Computed values

r2SCAN gives the Pt-Ag compound Pt6Ag5 in C2/m a minimum Pt–Pt interatomic distance of 2.69 angstrom, a minimum Ag–Ag interatomic distance of 2.75 angstrom and a NN Pt–Ag separation of 2.78 angstrom. r2SCAN predicts that the Ca-Pd-Zn compound Ca4Pd2Zn3 in C2/m has a NN Pd–Zn separation of 2.58 angstrom and a NN Ca–Pd separation of 2.88 angstrom. r2SCAN gives the yttrium tin germanide Y4SnGe2 in I-42d a NN Y–Ge separation of 2.90 angstrom and a NN Y–Sn separation of 3.02 angstrom. r2SCAN predicts that Rb2KSbF6 in R3 has a NN Sb–F separation of 2.06 angstrom, a NN K–F separation of 2.57 angstrom and a NN Rb–F separation of 2.73 angstrom. r2SCAN gives the La-Y-Sc compound La2Y3Sc in C2/c a NN Y–Sc separation of 3.25 angstrom and a minimum La–La interatomic distance of 3.48 angstrom. r2SCAN+rVV10 gives NaPaBrCl4 in C2/m a NN Pa–Cl separation of 2.59 angstrom, a NN Na–Cl separation of 2.70 angstrom and a NN Pa–Br separation of 2.90 angstrom. r2SCAN predicts that Ni8RhS8 in Fm-3m has a NN Ni–S separation of 2.13 angstrom and a NN Rh–S separation of 2.42 angstrom. r2SCAN predicts that the Ti-Ir-Zn compound Ti2IrZn2 in Cmmm has a minimum Zn–Zn interatomic distance of 2.39 angstrom, a NN Ir–Zn separation of 2.59 angstrom and a minimum Ti–Ti interatomic distance of 2.60 angstrom. r2SCAN+rVV10 gives the zinc beryllium telluride ZnBeTe2 in P3m1 a NN Be–Te separation of 2.45 angstrom and a NN Zn–Te separation of 2.59 angstrom. r2SCAN gives the calcium gold phosphide Ca6Au5P in Immm a NN Ca–Au separation of 3.02 angstrom and a NN Ca–P separation of 3.03 angstrom. r2SCAN gives the Ba-Sr-Ag-Au compound BaSrAgAu in Amm2 a NN Ag–Au separation of 2.95 angstrom, a NN Sr–Ag separation of 3.31 angstrom and a NN Ba–Ag separation of 3.42 angstrom. r2SCAN predicts that the W-Ga compound W2Ga5 in P4/mbm has a minimum Ga–Ga interatomic distance of 2.67 angstrom and a NN W–Ga separation of 2.67 angstrom.